Simulation summary

When electron-impact ion-pair formation from gas-phase VOCl2 giving VCl2⁺ and O⁻ is calculated with PBE0-D3(BJ)//ωB97X-D3(BJ) (remark: not checked against measurements), the thermodynamic threshold (T = 0 K) is 13.18 eV.